Computed values

With r2SCAN on r2SCAN+rVV10 geometries, we obtain for a surface W atom (bonded to 10 W, and to Hf of the adsorbate; level with the adsorbate-free surface's top heavy atom) beside intact adsorbed HfCl4 on adsorbate-free W (110) facet (0.88 nm⁻² coverage) a ground-state partial charge on W from Bader analysis of -0.26 e and a net Bader charge of the core-ionized tungsten atom, core-hole charge included of -0.88 e.